Q: What does DD-r2SCANH give for CIAs (Pmmn, #59)?
A: The theoretical band gap is 4.41 eV.

Task: estimate the MACE-MPA-0 (machine-learned potential) result for Cd3Mg3Se2Te4 (Cm, #8).
Answer: lowest optical phonon at the zone centre (negative if imaginary) 32.56 cm⁻¹

Task: estimate the r2SCAN+rVV10 result for SnVMoS6 (P3m1, #156) (at 1 GPa).
Answer: magnetic moment 0.12 μB/atom

Q: What does GGA-PBEsol give for Rb2NbSeCl5 (I4mm)?
A: The theoretical smallest direct gap is 1.459 eV.

Task: estimate the r²SCAN result for AsPO4 (I41/a, #88) (at 6 GPa).
Answer: lattice constant a 4.624 Å, density 4.855 g/cm³, mean distance to the nearest neighbour 1.653 Å and mean distance from the As site to its 4 nearest neighbours 2.185 Å

Task: estimate the MS2 result for Sc6O (P-31m, #162) (remark: doubtful: it includes the strain energy of another functional's geometry).
Answer: formation energy -0.89 eV/atom

Q: What does rVV10 give for CTe2 (Pnma, #62)?
A: The volume is 33.5 Å³/atom.

Q: What does DFT-LDA give for Cs2NaVI6 (P-3m1, #164)?
A: The spin polarisation near the Fermi level is 100 % and the largest spin moment on one atom is 1.876 μB.

Q: What does TPSS give for Y4PtAl3 (Pmm2)?
A: The density of states within about 0.2 eV of the Fermi level is 0.831 states/eV per atom.

Task: estimate the PET-OMat-S (machine-learned potential) result for Ta3Nb2C5 (Immm, #71) (+0.75% biaxial strain in the (010) plane).
Answer: energy relative to the unstrained cell 2.706 meV/atom and mean in-plane stress, positive in tension 5.010 GPa

Task: estimate the PBEsol+DMFT result for YPd2Bi (Pm-3m, #221).
Answer: largest lasting moment of a d shell in the paramagnet 0.013 μB, largest instantaneous moment of a d shell 0.695 μB and mass enhancement of the quasiparticles 1.008

Task: estimate the GGA-PBEsol result for La4SnSe3 (I4/mmm) (-2.25% uniaxial strain along [110]).
Answer: theoretical band gap 0.00 eV

Task: estimate the r²SCAN result for Rb5RhSeO2 (P4/mmm) (remark: doubtful).
Answer: hole mass (harmonic mean over directions) 3.640 m_e

Q: What does DFT-LDA give for C9H7N3OTe (P-1, #2)?
A: The hole mass (harmonic mean over directions) is 2.072 m_e.

Task: estimate the rev-vdW-DF2 result for SnSeTe (P21/m, #11).
Answer: density of states within about 0.2 eV of the Fermi level 0.150 states/eV per atom

Task: estimate the r²SCAN result for CdMnSe2 (Cm, #8).
Answer: mean distance from the Se site to its 4 nearest neighbours 2.600 Å